Computed values

H_i at the (10-12) twin boundary in WC-type TaN, one impurity atom per 0.69 nm²
functional: DFT (PBEsol)
remark: not checked against measurements
E$_{seg}$ at the most stable site, relative to a bulk TaN interstitial site (negative = bound): -1.33 eV